Computed values

SnCSi₆ (Cm) | PET-OMAD-S (machine-learned potential) (remark: doubtful: the cell and its end members may not have kept one structure) | mixing energy relative to SnSi₃ and CSi₃ in the Cm structure: 143.1 meV/atom
GaInAsSb (P2₁/m) | TM (remark: doubtful: it includes the strain energy of another functional's geometry) | E_f: 0.00 eV/atom
Co₄S₃OCl₄ (P3m1) | rVV10 | elastic modulus C33: 36.32 GPa | elastic modulus C44: 6.53 GPa | Poisson's ratio (Voigt–Reuss–Hill average): 0.286
CsClF6 (R-3m) | DFT-PBEsol (remark: doubtful) | hole effective mass (harmonic mean over directions): 7.108 m_0